Ag3Bi2SbSe6 (space group P-3m1), +2.4% shear strain between [1-100] and [0001] by r2SCAN -> calculated band gap 0.17 eV